DFT results

crystal	theory	remark	migration barrier of the Pt_Rh–V_Rh complex [eV]
Pt diffusion in the Rh bulk	r2SCAN meta-GGA	this method missed its lab check	1.91